formula & space group & experiment & method & enthalpy of formation [eV per atom] \\
\hline
trigonal YAlSi2 & No. 164 & - & DFT (PBEsol) & -0.50 \\
HfRhSn & P-62m & - & r2SCAN meta-GGA & -0.76 \\
LaPt & Cmcm & formation enthalpy = -1.03 eV/atom (298 K, high temperature calorimetry) & r2SCAN+rVV10 & -1.24 \\
Ag3TaTe4 & P-43m & - & r2SCAN meta-GGA & -0.27 \\
ZnAu2O4 & C2/c & - & r2SCAN meta-GGA & -0.56 \\
PdPtP4 & P21/c & - & HSE06 hybrid DFT & -0.66 \\
tetragonal Au2(SO4)3 & No. 88 & - & r2SCAN+rVV10 & -0.90 \\
KAlF4 & Amm2 & - & r2SCAN meta-GGA & -3.64 \\